hybrid DFT (HSE06) predicts that Cd₂Be₃STe₄ [Cm] has a highest zone-centre vibration of the computed cell of 522.1 cm⁻¹ and an energy of mixing from Be5STe4 and Cd5STe4 in the Imm2 structure of 66.86 meV/atom.